- InGaZnO4 (amorphous, quench rate = 270 K/ps), O atom (bonded to 1 In, 1 Ga and 1 Zn; 2.68 Å from the defect) at an O vacancy holding one H (charge -1; as H on metal; the missing O was bonded to 2 In, 1 Ga and 1 Zn; nearest metals In at 1.9 Å, Ga at 1.9 Å, Zn at 2.0 Å, In at 2.7 Å and Ga at 3.6 Å): LAK on r2SCAN geometries (remark: such values missed their lab check; a learned potential made the glass; it may ionize in a larger cell; metals trap two of the electrons, and in HSE06 such forms are almost never as stable as charge +1) quadrupole coupling C_Q of ¹⁷O 3.70 MHz